Computed values

Crystal & Space group & System & Theory & Result \\
\hline
Sr2PdPtH8 & C2/m & - & hybrid DFT (HSE06) & average volume per atom 12.4 Å3/atom \\
SrZnOTe & P63mc & - & AM05 & average volume per atom 23.2 Å3/atom \\
CaHg2Zn2Se5 & I-4m2 & - & DFT (r2SCAN) & average volume per atom 27.6 Å3/atom \\
TiNbGa$_6$ & P4/mmm & same cell size and shape as TiNbAl$_6$ & r²SCAN+rVV10 & near-Fermi-level density of states (DOS, window half-width ≈ 0.2 eV) 0.243 states/eV per atom \\